According to r²SCAN, Ni4Hf3Sb2As2 in I-42m, #121 has an electrons per atom (filled shells, Hf 5d) of 3.1, a band centre from the valence band top (filled shells, Hf 5d) of -2.77 eV, an electrons per atom (filled shells, Ni 3d) of 8.9, a band centre from the valence band top (filled shells, Ni 3d) of -2.12 eV, an electrons per atom (filled shells, Sb 5s) of 1.5 and a band centre from the valence band top (filled shells, Sb 5s) of -10.22 eV.